First-principles data

| compound | system | method | remark | instantaneous penetration depth of the projectile at 58 fs [Å] | instantaneous penetration depth of the projectile at 99.9 fs [Å] | instantaneous penetration depth of the projectile at 183.9 fs [Å] | instantaneous penetration depth of the projectile at 267.9 fs [Å] | instantaneous penetration depth of the projectile at 351.9 fs [Å] | instantaneous penetration depth of the projectile at 435.9 fs [Å] |
|---|---|---|---|---|---|---|---|---|---|
| Si(100)-2×1 fully covered by Cl-Si-Si-Cl dimers | one impact of a neutral 15 eV Ar atom, incident along the normal, aimed at a point 0.1 Å from the highest Si atom, on a line that passes 0.75 Å from Cl 1.9 Å above the top and 0.10 Å from Si at the top, slab at 0 K, depths below the host's highest atom, negative above it | r2SCAN molecular dynamics | one trajectory, not a mean | -2.76 | -2.63 | -2.87 | -3.41 | -4.14 | -4.86 |